Computed values

PBEsol run on Ca2AgO6I [R3], Pd at the Ag position, site fraction 1/4 finished: substitution energy = 1.3 eV
PBEsol run on Sc6GaN7 [C2/m], C at the N position (site 4 of 4), site fraction 1/21 finished: substitution energy = 4.1 eV
r2SCAN run on HfCoIn5 [P4/mmm], Al at the In position (12-fold site), site fraction 1/20 finished: substitution energy = -0.1 eV
PBEsol run on Sc2Ni9Ga [P4/mmm], Zn at the Ni position (site 3 of 4), site fraction 1/36 finished: substitution energy = -0.3 eV
rMS-RPBEl run on TiTa6W [Pm-3], Mn substituting for Ti, 1 in 4 (remark: doubtful: it includes the strain energy of another functional's geometry) finished: substitution energy = -0.1 eV
HSE06 run on SrAu2Ga2 [Cmme], Hg at the Ga position (5-fold site), site fraction 1/12 finished: substitution energy = 0.5 eV
r2SCAN run on In2GaPAs2 [P1], S at the P position, site fraction 1/6 (remark: doubtful) finished: substitution energy = 0.2 eV
r2SCAN run on huanzalaite (MgWO4), Sb at the W position, site fraction 1/4 (remark: doubtful) finished: substitution energy = 5.3 eV
PBEsol run on Sc8C3O [R-3m], W at the Sc position (next to 3 C), site fraction 1/16 finished: substitution energy = 0.5 eV
r2SCAN run on Zr3FeN [Cmcm], Ga substituting for Fe, 1 in 6 (remark: doubtful: a missing or small moment may come from starting with too little spin, or none) finished: substitution energy = -1.5 eV
r²SCAN+rVV10 run on WFe2Ni [P4/mmm], Co substituting for Fe, 1 in 16 (remark: doubtful: it includes the strain energy of another functional's geometry) finished: substitution energy = -0.1 eV
PET-OMat-S (machine-learned potential) run on MnPt12In3 [P4/mmm], Al substituting for In (site 1 of 2), 1 in 6 finished: substitution energy = -1.2 eV
PBEsol run on SiC2N4 [Pn-3m], Ge at the N position, site fraction 1/16 (remark: doubtful: the cell isn't fully relaxed) finished: substitution energy = 5.3 eV
PBEsol run on TaAs [I41md], Pt substituting for Ta, 1 in 18 finished: substitution energy = 2.6 eV
HSE06 run on Li2ZnSi [P-3m1], Ga substituting for Zn, 1 in 18 (remark: doubtful) finished: substitution energy = 0.1 eV
r²SCAN+SOC run on Ti8C5 [R-3m], Pt at the Ti position (3-fold site), site fraction 1/16 finished: substitution energy = 1.2 eV
r2SCAN run on K2NbSnO6 [Fm-3m], Ga at the Sn position, site fraction 1/4 finished: substitution energy = 2.0 eV
r2SCAN run on δ′-Ti2N, La at the Ti position, site fraction 1/20 (remark: doubtful) finished: substitution energy = 3.4 eV
BEEF-vdW run on NbSn3S8 [P3m1], I at the S position (site 3 of 8), site fraction 1/24 (remark: doubtful: the cells may differ in a second way, such as a distortion that only some of them made, so their differences needn't come from the stated change) finished: substitution energy = 0.6 eV
r2SCAN run on Ti3Ni2Au3 [P-62m], Pt substituting for Au, 1 in 9 finished: substitution energy = -0.9 eV
SevenNet-l3i5 (machine-learned potential) run on SrTeO3 [P21/c], P at the O position (site 3 of 3), site fraction 1/24 finished: substitution energy = 4.2 eV
MACE-MPA-0+D3(BJ) (machine-learned potential) run on tetradymite Bi2Te2S, P at the Te position, site fraction 1/14 finished: substitution energy = 1.1 eV
r2SCAN run on Ni2AgIn [P-6m2], Cu at the Ag position (site 2 of 3), site fraction 1/9 finished: substitution energy = 0.2 eV
PBEsol run on pilsenite (Bi4Te3), Au at the Bi position (6-fold site), site fraction 1/16 finished: substitution energy = 1.1 eV